DFT results

## NaTa2N3 (P63/mmc), (0001) surface
r2SCAN results
surface energy per unit area: 1.02 J/m²